Simulation summary

Within r2SCAN + transition-state theory with r2SCAN vibrations, the Si adatom on Si-terminated C49 ZrSi2(130) (ideal cut, lowest-energy termination) (remark: this method missed its lab check on pure metals' adatoms; a lower path may exist; this ideal face wouldn't be stable in equilibrium) is found to have a log10 of the defect diffusion coefficient in cm²/s at 300 °C perpendicular to [001] of -12.2.
Within HSE06 on r2SCAN geometries, a Zn atom (bonded to 4 O; 3.73 Å from the defect) at interstitial H (charge -1; as a hydroxyl; nearest metals Ga at 2.3 Å, Ga at 2.4 Å, In at 2.8 Å, In at 2.8 Å and Zn at 2.9 Å) in non-crystalline In–Ga–Zn oxide with [In]:[Ga]:[Zn] = 1:1:2 (remark: such values missed their lab check; a learned potential made the glass; it may ionize in a larger cell; metals trap two of the electrons, and in HSE06 such forms are almost never as stable as charge +1; includes a lasting rearrangement of the glass) is found to have a C_Q (e²qQ/h) of ⁶⁷Zn of -22.3 MHz.